{"formula": "hexagonal VNi3", "sg": "P6_3/mmc", "case": "lattice parameters set to VCu3 values", "xc": "HISS", "density of electronic states g(E) within roughly 0.2 eV on either side of the Fermi level [states/eV per atom]": 0.278, "DOS spin polarization near EF [%]": 20.19, "maximum atom-resolved spin moment [μB]": 2.555}
{"formula": "rhombohedral AgTlO2", "sg": "R-3m", "xc": "DFT (PBEsol)", "V/N [Å3/atom]": 16.1}
{"formula": "VFe2Al", "sg": "Fm-3m", "case": "+1% biaxial strain in the (001) plane, other dimensions held", "xc": "AM05", "computed bandgap [eV]": 0.00}
{"formula": "monoclinic Sr2RuCuZn6", "sg": "C2/m", "case": "biaxial ε∥ = +3%, (001) plane", "xc": "WC", "computed bandgap [eV]": 0.00}
{"formula": "monoclinic NiAgCu3", "sg": "Cm", "xc": "vdW-DF3-opt1", "density of electronic states g(E) within roughly 0.2 eV on either side of the Fermi level [states/eV per atom]": 0.440}
{"formula": "Ag2AuGa4", "sg": "C2/m", "xc": "DFT (PBEsol)", "theoretical density [g cm⁻³]": 9.268, "average nearest-neighbour interatomic distance [Å]": 2.634, "unit-cell parameter a [Å]": 8.060, "lattice constant b [Å]": 3.232, "c-axis lattice parameter [Å]": 9.872, "angle between the a and c axes of the conventional cell [deg]": 105.5}
{"formula": "orthorhombic Pt5Al6", "sg": "Immm", "xc": "r2SCAN meta-GGA", "remark": "doubtful: two programs disagree under PBEsol", "index of refraction at 193 nm": 1.897}
{"formula": "tetragonal V2CoIrSi2", "sg": "P-4m2", "case": "lattice parameters set to Nb2CoIrSi2 values", "xc": "mBJ", "remark": "doubtful", "electron effective mass m* [m_e]": 0.46}
{"formula": "2H-tin(IV) sulfide", "case": "[1-100], [11-20] shear strain component = +3.6%", "xc": "r2SCAN0", "computed bandgap [eV]": 3.12, "experimental value": "unstrained SnS2 (P-3m1): band gap = 2.31 eV"}
{"formula": "orthorhombic BTe", "sg": "Fmm2", "xc": "HSE06 hybrid DFT", "remark": "doubtful", "electron effective mass m* [m_e]": 0.36}
{"formula": "MgP2O6", "sg": "P-31m", "xc": "HSE06 hybrid DFT", "C33 [GPa]": 249.8, "C44 [GPa]": 73.38, "ν_VRH": 0.233, "polycrystalline P-wave velocity [km/s]": 9.537, "S-wave velocity of the polycrystalline material [km/s]": 5.627, "elastic Debye temperature θD [K]": 906.5}
{"formula": "Ca3Sc2O6", "sg": "I4/mmm", "xc": "MACE-MPA-0 (machine-learned potential)", "V/N [Å3/atom]": 14.1}
{"formula": "FePt6Zn", "sg": "P4/mmm", "xc": "r2SCAN+SOC", "net magnetic moment μ [Bohr magnetons per atom]": 0.56}
{"formula": "trigonal Ti3CoPt2Si3", "sg": "P3m1", "case": "biaxial ε∥ = -1%, (0001) plane", "xc": "revTPSS", "density of electronic states g(E) within roughly 0.2 eV on either side of the Fermi level [states/eV per atom]": 0.535}
{"formula": "hexagonal Zr2AlO", "sg": "P6_3/mmc", "xc": "MACE-MPA-0 (machine-learned potential)", "remark": "doubtful: it relaxed to a cell whose proportions differ from the given one's by over 8%", "V/N [Å3/atom]": 16.5}
{"formula": "trigonal TiIrCuAl5", "sg": "P3m1", "case": "(0001) in-plane biaxial strain of +3%, no out-of-plane cell relaxation", "xc": "r2SCAN meta-GGA", "density of electronic states g(E) within roughly 0.2 eV on either side of the Fermi level [states/eV per atom]": 0.467, "energy difference ΔE with respect to the unstrained lattice [meV/atom]": 25.29, "average in-plane stress (tensile positive) [GPa]": 8.115}